Calculated properties

r2SCAN run on α-Al2O3, interstitial Ta diffusion, path: the lowest for long-range travel along one line, charge +2 (remark: a rival form or path lies close; the supercell may bias an open shell's anisotropy; not checked against measurements) finished: diffusion barrier at -1.5% volume change under isotropic (hydrostatic) strain = 2.784 eV, diffusion barrier at +1.5% volume change under isotropic (hydrostatic) strain = 2.704 eV, migration energy at -2% biaxial strain in the (001) plane = 2.741 eV, migration energy at +2% biaxial strain in the (001) plane = 2.679 eV, minimum hopping barrier among orientations at ε = -1% under uniaxial stress σ ∥ [100] = 2.746 eV, minimum hopping barrier among orientations at ε = +1% under uniaxial stress σ ∥ [100] = 2.727 eV
r2SCAN run on cubic Sc2O3 in No. 206, V_O-mediated F_O diffusion, path: the lowest for long-range travel, charge +3 (remark: the pair may not be bound; a rival form or path lies close; not checked against measurements) finished: diffusion barrier at -1.5% volume change under isotropic (hydrostatic) strain = 1.179 eV, diffusion barrier at +1.5% volume change under isotropic (hydrostatic) strain = 1.061 eV, lowest migration barrier over all orientations under -2% biaxial strain in the (001) plane = 1.163 eV, lowest migration barrier over all orientations under +2% biaxial strain in the (001) plane = 0.965 eV, minimum hopping barrier among orientations at ε = -1% under uniaxial stress σ ∥ [110] = 1.142 eV, minimum hopping barrier among orientations at ε = +1% under uniaxial stress σ ∥ [110] = 1.104 eV